Calculated properties

## rhombohedral Sr₂STe (R3m, no. 160)
LDA results
theoretical energy band gap: 1.40 eV

## rhombohedral Sn₃Ti₂C₅ (R3m, no. 160)
LDA results
theoretical energy band gap: 0.76 eV

## hexagonal NaGeSb (P6₃mc, no. 186)
HISS results
theoretical energy band gap: 0.66 eV

## trigonal Bi₂CeLi₃ (P3̄m1, no. 164), (101̄0)-plane biaxial strain: +1.5%, cell clamped out of plane
LDA results
theoretical energy band gap: 0.00 eV

## orthorhombic CdCs₂SeS (Ima2, no. 46)
r2SCAN results
theoretical energy band gap: 2.61 eV

## tetragonal NaFrSe (P4/nmm, no. 129)
TASK results
theoretical energy band gap: 4.11 eV

## tetragonal ZrLu₂P₃ (I4/mmm, no. 139)
HSE06 results
theoretical energy band gap: 0.00 eV

## rhombohedral GaScN₂ (R3̄m, no. 166), pressure: 2.5 GPa
r2SCAN results
theoretical energy band gap: 1.84 eV